| crystal | case | functional | remark | excess energy per surface area (mean of both faces, relative to the crystal) [J/m²] | energy relative to the bulk monoclinic (P21/c) phase [meV per cation] |
|---|---|---|---|---|---|
| a free-standing (100) film of 3 cation layers cut from tetragonal (P42/nmc) Hf0.5Zr0.5O2 | indexed on a 3.6 × 3.6 × 5.2 Å cell, Hf and Zr in alternate planes, bare | one-shot HSE06 on r2SCAN+rVV10 orbitals and geometries | not checked against measurements; the film left that phase as it relaxed, and what it became depends on the search | 1.347 | 1165.3 |